CdSn2Te3 (I4/mmm) by DFT-PBEsol => average volume per atom 29.6 Å³ per atom
monoclinic C1 La2 N1 Ni4 Sb2 (C2/m) by DFT-HSE06 => average volume per atom 16.4 Å³ per atom
tetragonal Ge1 Ir3 (I4/mcm), Ru replacing Ir (12-fold site), 16.7% Ru substitution by MS0 => mean density of states in a window of roughly ±0.4 eV centred on E_F 0.742 states/eV per atom
monoclinic Co3 Ge3 Pd1 Si1 (Cm), (010) surface, film thickness 7.1 Å by DFT-HSE06 => calculated band gap 0.00 eV
trigonal Al2 C2 Ta3 Zr1 (P3m1) by DFT-r2SCAN => ΔH_f -0.66 eV/atom
Zr5Ge2Sb (Fmmm) by r2SCAN+SOC => mean density of states in a window of roughly ±0.4 eV centred on E_F 0.831 states/eV per atom
As1 Ba1 Ge1, thin film exposing the (11-20) face, ~9 Å thick, outermost As replaced by P by DFT-PBEsol => mean nearest-neighbour distance 2.711 angstrom, thickness between the outermost atoms 6.819 angstrom, minimum distance d_min from a substitution site to any atom in the rest of the slab 2.371 angstrom
triclinic ordered Sn0.5Ge0.4375Si0.0625 (P1), Pb replacing Sn (site 3 of 8), substituted fraction x = 1/16 by DFT-PBEsol => ΔE_sub 0.56 eV